Simulation summary

According to r2SCAN, tetragonal CoNi4Si10 [I4/m] (under 2.5 GPa) has a N(E) within ~0.4 eV of EF of 0.187 states/eV per atom.
At the PET-OMat-S (machine-learned potential) level, trigonal HfNb2CN2 [P-3m1] shows a minimum optical phonon frequency ω_min at the Γ point (imaginary modes negative) of 84.60 cm⁻¹.
According to LDA, cubic TaCo2 [Fd-3m] ((111) biaxial strain, ε = -1%) has a net magnetization of 0.13 Bohr magnetons per atom.
According to BLYP, tetragonal SnSiGe2 [I-42d] ((001) biaxial strain, ε = -3%) has a minimum optical phonon frequency ω_min at the Γ point (imaginary modes negative) of 67.19 cm⁻¹.
According to r2SCAN, trigonal MnFeNi [P3m1] has a N(E) within ~0.2 eV of EF of 1.187 states/eV per atom and a mean Fermi velocity ⟨vF⟩ of 2.941 10⁵ m/s.
At the r2SCAN level, orthorhombic dilithium metasilicate [Cmc2_1] (biaxially strained by -3.6% in the (001) plane, cell otherwise fixed) shows a mh* (harmonic average over directions) of 2.565 m0 and a mean in-plane stress σ∥ (positive = tensile) of -8.881 GPa.
According to r2SCAN, an isolated sheet of GeSb2STe3 (εxx = +1.6%, other strain components zero, x ∥ shortest lattice vector) (remark: doubtful) has a conduction band minimum below the vacuum level of 4.24 eV.
At the PET-MAD-S 1.6 (machine-learned potential) level, trigonal Ga2NAs [P3m1] ((0001) biaxial strain, ε = -1.2%) shows an atomic volume of 16.4 Å3/atom.
At the rev-vdW-DF2 level, monoclinic Ni2Cl3Br [C2/m] ((001) biaxial strain, ε = +3%) shows a net magnetization of 0.67 Bohr magnetons per atom.
At the PBE level, trigonal Y3Sc2InN6 [P3m1] ((0001) biaxial strain, ε = -0.5%) shows an atomic volume of 13.3 Å3/atom.
According to PET-OMat-S (machine-learned potential), tetragonal MoAl2 [P4/mmm] ((001) biaxial strain, ε = +0.75%) has an atomic volume of 19.4 Å3/atom.
At the PET-MAD-S 1.6 (machine-learned potential) level, SiGe [R3m] (+0.8% biaxial strain in the (0001) plane) shows an E_strained − E_unstrained of 1.488 meV per atom and a mean in-plane stress σ∥ (positive = tensile) of 1.378 GPa.